Simulation summary

Compound, Symmetry, Case, Functional, Result, experiment
Co₄Si, I4/m, (001)-layered antiferromagnetic order, GGA-PBEsol, net magnetic moment 0.0 μB/atom, -
In₂AuTi₃, P4/mmm, -1.5% equibiaxial strain in (001), PET-OMat-S (machine-learned potential), volume 18 Å³/atom, -
Ni₂Pt₂CoFe, P-6m2, P = 6 GPa, SevenNet-l3i5 (machine-learned potential), volume 12 Å³/atom, -
o-hafnium oxide, Pca2₁, +1.12% shear deformation between [010] and [001], HSE06+BSE, binding energy of the lowest direct exciton 0.600 eV; energy of the lowest bright exciton 5.750 eV; refractive index at 589 nm with excitons 2.246, "unstrained HfO2 (phase not stated): refractive index 2.08 (at 600 nm, 298 K)"